Computed values

compound, space group, case, functional, calculated minimum direct energy gap [eV]
monoclinic Ba₂CaMgZn₂Se₆, "C2/m, No. 12", -, hybrid DFT (HSE06), 2.992
cubic BeZn₃Te₄, "P4̄3m, No. 215", "under biaxial strain of +1.5% in the (111) plane, other dimensions fixed", hybrid DFT (HSE06), 2.497